First-principles data

r2SCAN meta-GGA gives K2PdF6 (P-3m1) a density of 3.81 g/cm³ and a cohesive energy of 3.57 eV/atom. r2SCAN meta-GGA gives Na2PuF6 (P3) a density of 6.01 g/cm³, an energy above competing phases of 7 meV/atom and a cohesive energy of 4.73 eV/atom.